First-principles data

When a V_Si^0 center in 3C-SiC (supercell of 54 atoms) is calculated with DFT-PBEsol, the mean radial displacement of the defect's first coordination shell (positive outward) is 0.174 angstrom and the maximum displacement of a host atom from its unrelaxed position is 0.174 angstrom.